Computed values

formula  system  theory  remark  ¹⁷O a_iso [MHz]  principal ¹⁷O HFCC (smallest in magnitude) [MHz]  ¹⁷O hyperfine principal value (intermediate in magnitude) [MHz]  principal ¹⁷O HFCC (largest in magnitude) [MHz]
amorphous InGaZnO4  O atom (neighbours Ga at 1.88 Å (which has 5 O), Zn at 1.96 Å (3 O), In at 2.07 Å (4 O); 2.64 Å from the defect) at an O vacancy (charge +1; the missing O was bonded to 1 In, 1 Ga and 1 Zn; nearest metals Ga at 1.7 Å, Zn at 2.1 Å, In at 2.2 Å, Zn at 2.8 Å and Zn at 3.0 Å)  HSE06 on r²SCAN geometries  not checked against measurements; a learned potential made the glass; this form is never the stable one in HSE06  -17.4  -6.8  -7.1  -38.4